Simulation summary

scandium(III) selenide (Sc$_{2}$Se$_{3}$) (#62), -1% isotropic strain within the (100) plane | PET-OMat-S (machine-learned potential) | energy relative to the unstrained structure: 1.645 meV per atom | ⟨σ$_{∥}$⟩ (tension positive): -1.252 GPa
Rb$_{2}$PdF$_{6}$ (#225), -3% isotropic strain within the (001) plane | DFT (PBEsol) | energy relative to the unstrained structure: 3.578 meV per atom | ⟨σ$_{∥}$⟩ (tension positive): -1.087 GPa
Ru$_{4}$GeSi$_{3}$ (#146), uniaxial strain ε = +2.4% along [0001] | PET-OMat-S (machine-learned potential) | energy relative to the unstrained structure: 6.387 meV per atom | σ$_{uniaxial}$ (tensile > 0): 6.184 GPa
HgZnS2 (Cm), -1.5% uniaxial strain along [010] | MACE-MPA-0+D3(BJ) (machine-learned potential) | energy relative to the unstrained structure: 0.884 meV per atom | σ$_{uniaxial}$ (tensile > 0): -0.846 GPa
In$_{2}$GaAlO$_{6}$ (#146), under +0.75% shear between [1$\bar{1}$00] and [0001] | SevenNet-0 (machine-learned potential) | energy relative to the unstrained structure: 0.112 meV per atom | shear component of the stress tensor: 0.430 GPa
Sn5Ge3 (P-43m), +2.4% biaxial strain in the (001) plane | GFN1-xTB (tight binding) | energy relative to the unstrained structure: 6.895 meV per atom | ⟨σ$_{∥}$⟩ (tension positive): 1.521 GPa
NiPt (#166), +2% (0001) biaxial strain, out-of-plane dimension fixed | SevenNet-0 (machine-learned potential) | energy relative to the unstrained structure: 19.61 meV per atom | ⟨σ$_{∥}$⟩ (tension positive): 10.64 GPa
InSn (#194), +1% (11$\bar{2}$0) biaxial strain, out-of-plane dimension fixed | PBE+D3(BJ) | energy relative to the unstrained structure: 1.713 meV per atom | ⟨σ$_{∥}$⟩ (tension positive): 0.893 GPa
Mg$_{6}$ZnO$_{7}$ (#166), -2.25% isotropic strain within the (10$\bar{1}$0) plane | rigid-ion Morse (force field) | energy relative to the unstrained structure: 10.98 meV per atom | ⟨σ$_{∥}$⟩ (tension positive): -8.575 GPa
lanthanum tantalate (LaTaO$_{4}$) (#13), uniaxial [001] strain of +1%, laterally clamped | PET-OMat-S (machine-learned potential) | energy relative to the unstrained structure: 1.062 meV per atom | σ$_{uniaxial}$ (tensile > 0): 2.420 GPa
ZnGaPS (#160), -1.5% isotropic strain within the (0001) plane | SevenNet-l3i5 (machine-learned potential) | energy relative to the unstrained structure: 4.087 meV per atom | ⟨σ$_{∥}$⟩ (tension positive): -2.166 GPa
tetragonal perovskite BTO, +2.4% (100) biaxial strain, out-of-plane dimension fixed | rigid-ion Morse (force field) (remark: doubtful) | energy relative to the unstrained structure: 15.19 meV per atom | ⟨σ$_{∥}$⟩ (tension positive): 7.407 GPa